Simulation summary

Formula; Case; Functional; Remark; BDE(0 K) [eV]
gas-phase dissociation Zn(OH)(dmap) → Zn(dmap) + OH; dmap: 1-dimethylamino-2-propoxo; ωB97M-V//ωB97X-D3(BJ); not checked against measurements; 4.34
gas-phase dissociation WCl5(OEt) → WCl4(OEt) + Cl; -; ωB97M-V//ωB97X-D3(BJ); "not checked against measurements; far from the other functionals"; 2.07
the gas-phase dissociation MoCp2F2 → MoCpF2 + Cp; -; B2GP-PLYP-D3(BJ)//ωB97X-D3(BJ); "not checked against measurements; a ground state's spin is unsure"; 2.92
reaction RuBr(CO)2(g) → Ru(CO)2(g) + Br(g); -; ωB97M-V//ωB97X-D3(BJ); not checked against measurements; 3.42
reaction CF3CH2CHF2(g) → CHF2CHCF3(g) + H(g); parent molecule: 1,1,1,3,3-pentafluoropropane; B2GP-PLYP-D3(BJ)//ωB97X-D3(BJ); not checked against measurements; 4.37
gas-phase dissociation AlMe2(StBu) → AlMe(StBu) + CH3; -; ωB97M-V//ωB97X-D3(BJ); not checked against measurements; 3.59
the gas-phase dissociation IrO2(OH) → IrO2 + OH; -; CCSD(T)//ωB97X-D3(BJ); "not checked against measurements; some of this molecule's thresholds have a large triples correction"; 3.57
reaction NbF3Cl2(g) → NbF3Cl(g) + Cl(g); -; B2GP-PLYP-D3(BJ)//ωB97X-D3(BJ); not checked against measurements; 3.50
the gas-phase dissociation GaMe(SMe) → Ga(SMe) + CH3; -; ωB97M-V//ωB97X-D3(BJ); not checked against measurements; 1.15
reaction GeH3(NH2)(g) → GeH2(NH2)(g) + H(g); -; ωB97M-V//ωB97X-D3(BJ); not checked against measurements; 3.40
gas-phase dissociation BiMe3 → BiMe2 + CH3; -; r2SCAN-D4//ωB97X-D3(BJ); not checked against measurements; 1.98
gas-phase dissociation CH2=CMeCOOMe → CH3C(CH2)C(O)OCH2 + H; parent molecule: methyl methacrylate; PBE0-D3(BJ)//ωB97X-D3(BJ); "not checked against measurements; a structure keeps a stray imaginary mode"; 4.01
gas-phase dissociation AsH2(OMe) → AsH(OMe) + H; -; r2SCAN-D4//ωB97X-D3(BJ); not checked against measurements; 2.88
the gas-phase dissociation Si(NH2)(OMe) → Si(OMe) + NH2; -; B2GP-PLYP-D3(BJ)//ωB97X-D3(BJ); not checked against measurements; 4.39
reaction GeOBr2(g) → GeBr2(g) + O(g); -; PBE0-D3(BJ)//ωB97X-D3(BJ); not checked against measurements; 3.26
reaction GeHF3(g) → GeF3(g) + H(g); -; B2GP-PLYP-D3(BJ)//ωB97X-D3(BJ); not checked against measurements; 3.58
the gas-phase dissociation Hf(NMe2)3(OH) → Hf(NMe2)3 + OH; -; r2SCAN-D4//ωB97X-D3(BJ); not checked against measurements; 5.63
reaction SiH3I(g) → SiH2I(g) + H(g); -; ωB97M-V//ωB97X-D3(BJ); not checked against measurements; 3.83
gas-phase dissociation Li(dmae) → Li + dmae; dmae: 2-dimethylaminoethoxo; r2SCAN-D4//ωB97X-D3(BJ); not checked against measurements; 3.80
gas-phase dissociation GeH3(iPr) → GeH2(iPr) + H; -; PBE0-D3(BJ)//ωB97X-D3(BJ); not checked against measurements; 3.45
reaction AlFBr(g) → AlF(g) + Br(g); -; ωB97M-V//ωB97X-D3(BJ); not checked against measurements; 1.98
gas-phase dissociation SiCl(NHMe) → Si(NHMe) + Cl; -; CCSD(T)//ωB97X-D3(BJ); not checked against measurements; 4.47
IrH(CO)2 + CO dissociation channel of the isolated IrH(CO)3 molecule; -; B2GP-PLYP-D3(BJ)//ωB97X-D3(BJ); not checked against measurements; 2.06
gas-phase dissociation RhCp(CO)(SMe2) → RhCp(SMe2) + CO; -; B2GP-PLYP-D3(BJ)//ωB97X-D3(BJ); "not checked against measurements; a ground state's spin is unsure"; 2.82
reaction MnO3Cl(g) → MnO3(g) + Cl(g); -; CCSD(T)//ωB97X-D3(BJ); "not checked against measurements; some of this molecule's thresholds have a large triples correction; spin-contaminated"; 3.06
SnF4 + AsH3 dissociation channel of the isolated SnF4(AsH3) molecule; -; B2GP-PLYP-D3(BJ)//ωB97X-D3(BJ); not checked against measurements; 0.51
RuBr(CO) + CO dissociation channel of the isolated RuBr(CO)2 molecule; -; r2SCAN-D4//ωB97X-D3(BJ); "not checked against measurements; a ground state's spin is unsure"; 2.56
reaction CoF(OH)(g) → Co(OH)(g) + F(g); -; B2GP-PLYP-D3(BJ)//ωB97X-D3(BJ); "not checked against measurements; an electronic state is unsure"; 5.53
reaction CCl3O(g) → COCl2(g) + Cl(g); parent molecule: trichloromethoxy radical; r2SCAN-D4//ωB97X-D3(BJ); not checked against measurements; -0.47
the gas-phase dissociation MnH(CO)4 → Mn(CO)4 + H; -; PBE0-D3(BJ)//ωB97X-D3(BJ); "not checked against measurements; a ground state's spin is unsure"; 2.57
the gas-phase dissociation SnH2(NMe3) → SnH2 + NMe3; -; PBE0-D3(BJ)//ωB97X-D3(BJ); not checked against measurements; 1.04
the gas-phase dissociation C2Cl4 → CCl2CCl + Cl; parent molecule: tetrachloroethylene; B2GP-PLYP-D3(BJ)//ωB97X-D3(BJ); not checked against measurements; 3.78